First-principles data

Task: estimate the r2SCAN result for the (100) surface of KBa2CuB12Se2 (C2221).
Answer: ionization potential 4.4 eV

Task: estimate the r2SCAN result for O23 Si12(010) surface (No. 3) (remark: may be polar).
Answer: surface energy 1.5 J/m²

Q: What does r2SCAN+rVV10 give for Te2 Tl1 Y1 (No. 166)?
A: The calculated band gap Eg is 0.8 eV.

Q: What does r2SCAN give for Ga7MoSi8O28 (P1)?
A: The magnetic moment per atom is 0.0 μB per atom.

Q: What does r2SCAN give for Mn2Sb (Cmcm)?
A: The E_form is 0.0 eV per atom.
Measurements on Mn2Sb (P4/nmm) find a formation enthalpy of -7.8 kcal/mol (298 K).

Task: estimate the r2SCAN+rVV10 result for Cu1 Mo14 O77 V13 (No. 1) (remark: the magnetic order is undecided).
Answer: magnetic moment per atom 0.0 μB per atom

Task: estimate the HSE06 result for F2 Pb1 (No. 136).
Answer: magnetic moment per atom 0.0 μB per atom

Q: What does HSE06 (on a learned potential's structures, which DFT didn't relax again where its forces were small, with any size correction from that potential's own relaxations, and in HSE06's lattice) give for alpha-Ga4GeO8?
A: The HSE06-calculated migration energy Em of H_i along the easiest route is 0.86 eV.

Q: What does HSE06 give for Al4BiSb3 (I-42m)?
A: The calculated smallest valence-to-conduction band separation at the same k-point is 1.62 eV and the bandgap calculated with spin–orbit coupling (SOC) is 1.21 eV.

Task: estimate the r2SCAN result for In1 O48 Ru1 Sn16 Zr6 (No. 162).
Answer: atomic volume 12 Å³/atom

Task: estimate the r2SCAN result for Ni1 Pt1 V1 (No. 44).
Answer: bulk elastic modulus 254 GPa

Q: What does r2SCAN+rVV10, harmonic give for Hg1 K2 Te1 (No. 123)?
A: The lowest optical phonon frequency ω_opt(Γ) in r2SCAN (< 0 if imaginary) is 8 cm⁻¹, the highest zone-centre mode frequency from r²SCAN, neglecting LO–TO splitting is 146 cm⁻¹, the min. cell-doubling phonon freq. (r2SCAN, imaginary as negative) is -13 cm⁻¹, the max. imag. phonon freq. (r2SCAN, listed as negative, 0 if none) is -13 cm⁻¹ and the highest r2SCAN phonon frequency is 151 cm⁻¹.

Task: estimate the r2SCAN+rVV10 result for In1 Ni6 Te1 (No. 187).
Answer: atomic volume 12 Å³/atom

Q: What does r2SCAN+rVV10 give for Ba1 Bi2 O4 (No. 12)?
A: The magnetic moment per atom is 0.0 μB per atom.

Q: What does r2SCAN give for Sn27 Sr53 (No. 216)?
A: The E_form is -0.7 eV per atom.

Task: estimate the r2SCAN result for K1 Na1 O9 Si4 (No. 146).
Answer: E_form -2.8 eV per atom

Task: estimate the r2SCAN result for NbMn2Co4Sb4 (P4/mmm).
Answer: atomic volume 19 Å³/atom

Task: estimate the HSE06 result for Ca1 Cd1 P4 Si2 (No. 7).
Answer: magnetic moment per atom 0.0 μB per atom

Task: estimate the r2SCAN result for Ba2 O5 Ti1(100) surface (No. 19).
Answer: surface energy 0.7 J/m²

Q: What does HSE06 give for Be4 Po1 Se3 (No. 156)?
A: The calculated smallest valence-to-conduction band separation at the same k-point is 2.45 eV and the bandgap calculated with spin–orbit coupling (SOC) is 0.94 eV.

Q: What does r2SCAN give for Mo1 Tc2 V6 (No. 139)?
A: The atomic volume is 14 Å³/atom.

Q: What does r2SCAN give for Ba3 Mn1 O5 (No. 140)?
A: The bulk elastic modulus is 79 GPa.

Task: estimate the rev-vdW-DF2 result for ordered W0.5Mo0.5S2 (No. 38).
Answer: atomic volume 18 Å³/atom

Q: What does r2SCAN give for Ni1 O3 Sr1 (No. 62)?
A: The ⟨γ⟩_Wulff is 0.95 J/m², the Wulff area fraction of the main facet family is 50 %, the particle flatness (Wulff model) is 1.08, the Wulff shape elongation is 2.47, the ECS sphericity is 0.83 and the E_form (5 nm NP) is -1.849 eV per atom.